(11-20)-cut slab of B4 (wurtzite, P63mc) ZnO with 10 cationic layers and vacuum on both sides, with 4 H2O taken up on each face per 29 Å² cell
functional: r2SCAN+rVV10
remark: not checked against measurements
energy relative to bulk wurtzite (P63mc) and isolated H2O at 0 K: -171.0 meV per cation

free-standing (110) film of 10 cation layers cut from zinc blende (F-43m) AlN, indexed on a 4.4 × 4.4 × 4.4 Å cell, 2×2 cell, with 3 H2O taken up on each face per 54 Å² cell
functional: one-shot HSE06 on r2SCAN+rVV10 orbitals and geometries
remark: not checked against measurements
energy relative to bulk wurtzite (P63mc) and isolated H2O at 0 K: -15.4 meV per cation
energy of the crystal that it was cut from relative to the bulk wurtzite (P63mc) phase: 51.4 meV per cation